We ran MACE-MPA-0 (machine-learned potential) on orthorhombic CaCu<sub>2</sub>O<sub>3</sub> [No. 59] and found that its mean atomic volume is 12.8 Å3/atom.